r2SCAN+rVV10 with HSE06 band edges gives a hexagonal C(0001) contact to Rb<sub>2</sub>S(111) (remark: this method failed a lab check: a barrier's change between two metals on one substrate) an electron barrier of 2.45 eV and a hole barrier of 0.513 eV.
r2SCAN+rVV10 with HSE06 band edges gives monolayer ZrSe2 on Sc(10-10) (remark: the sheet didn't stay whole; this method failed a lab check: a barrier's change between two contacts, against spectra) an electron barrier of 0.322 eV and a hole barrier of 0.720 eV.